Simulation summary

| crystal | space group | case | theory | remark | E_form [eV] |
|---|---|---|---|---|---|
| SrYGa | P4/nmm | neutral Sr vacancy, 24-atom cell, from the pure elements | HSE06 | doubtful: it includes the strain energy of another functional's geometry | 2.52 |
| InCuHfSe3 | Cmcm, No. 63 | neutral Cu-on-Hf antisite defect, 36 atoms per supercell, pure elements as reference | vdW-DF2 | doubtful: it includes the strain energy of another functional's geometry | 4.30 |
| LaAg6Al2 | P4/mmm, No. 123 | neutral missing Ag atom (14-fold site), 36 atoms per supercell, pure elements as reference | MACE-MPA-0 (machine-learned potential) | - | 0.88 |
| Ga3AlP3Sb | Pmm2, No. 25 | neutral P interstitial, 32 atoms per supercell, pure elements as reference | r²SCAN | - | 3.31 |
| BaInP | P4/nmm, No. 129 | neutral missing Ba atom, 24 atoms per supercell, pure elements as reference | PBEsol | - | 5.07 |
| Fe4Ni3 | P-1 | neutral Fe vacancy (site 1 of 5), 28-atom cell, Fe-rich | r²SCAN | - | 1.54 |
| Mn2FePdNi8 | Amm2, No. 38 | neutral H interstitial defect, 24 atoms per supercell, pure elements as reference | r²SCAN | - | 0.17 |
| CsLiSeO4 | F-43m, No. 216 | neutral missing Se atom, 56 atoms per supercell, pure elements as reference | LDA | doubtful: it includes the strain energy of another functional's geometry | 11.74 |
| Ta5Nb3C4 | Cm, No. 8 | neutral missing Nb atom (site 1 of 3), 36 atoms per supercell, pure elements as reference | MS-PBEl | doubtful: it includes the strain energy of another functional's geometry | 4.99 |
| Ti2NbRh3 | P4/mmm, No. 123 | neutral Rh-on-Ti antisite defect, 24 atoms per supercell, pure elements as reference | PET-OMat-S (machine-learned potential) | - | 0.94 |
| Zn3Ga2Se6 | R3, No. 146 | neutral missing Ga atom (site 1 of 2), 44 atoms per supercell, pure elements as reference | MACE-MPA-0 (machine-learned potential) | - | 3.55 |
| In2GaP3 | Pmn21 | neutral P-on-In antisite (site 1 of 2), 24-atom cell, from the pure elements | LDA | doubtful: it includes the strain energy of another functional's geometry | 2.24 |
| Ba2La2CoTe2O12 | R-3, No. 148 | neutral missing O atom (next to 1 Te), 38 atoms per supercell, pure elements as reference | HSE06 | doubtful: it includes the strain energy of another functional's geometry | 2.56 |
| Hf3NbC2Si2 | P3m1, No. 156 | neutral Hf-on-Nb antisite defect, 32 atoms per supercell, pure elements as reference | HSE06 | doubtful: it includes the strain energy of another functional's geometry | -0.46 |
| La2Pt3InSi4 | P-4m2, No. 115 | neutral missing La atom, 30 atoms per supercell, pure elements as reference | HSE06 | doubtful: it includes the strain energy of another functional's geometry | 5.08 |
| PtAu5Cu6 | Immm | neutral Cu vacancy (next to 6 Au, 4 Cu and 2 Pt), 36-atom cell, from the pure elements | HSE06 | doubtful: it includes the strain energy of another functional's geometry | 0.92 |
| Ca2ZrSnN4 | P2/m, No. 10 | neutral Ca interstitial, 32 atoms per supercell, pure elements as reference | LDA | doubtful: it includes the strain energy of another functional's geometry | 4.97 |
| AuSnSb2 | I-42d, No. 122 | neutral Au-on-Sb antisite defect, 32 atoms per supercell, pure elements as reference | SevenNet-l3i5 (machine-learned potential) | - | 0.53 |
| GaAl6As6Sb | R3m, No. 160 | neutral Sb-on-As antisite defect (site 1 of 6), 42 atoms per supercell, pure elements as reference | PET-MAD-S 1.6+D3(BJ) (machine-learned potential) | - | 0.63 |
| Zr3Nb5C4N4 | P1 | neutral N vacancy (site 1 of 4), 32-atom cell, from the pure elements | PET-OMAD-S (machine-learned potential) | - | 2.73 |
| CdGa4Bi4S | Cm, No. 8 | neutral Li interstitial defect, 30 atoms per supercell, pure elements as reference | LDA | doubtful: it includes the strain energy of another functional's geometry | -0.72 |
| TiPdGe | F-43m, No. 216 | neutral missing Pd atom, 48 atoms per supercell, pure elements as reference | HSE06 | doubtful: it includes the strain energy of another functional's geometry | 2.68 |
| V2Mn3Ru3 | R3m, No. 160 | neutral missing Ru atom (site 2 of 3), 32 atoms per supercell, pure elements as reference | PET-OMat-S (machine-learned potential) | - | 2.06 |
| CdHg3Te4 | I-42m, No. 121 | neutral missing Cd atom, 32 atoms per supercell, pure elements as reference | PET-MAD-S 1.6 (machine-learned potential) | - | 2.15 |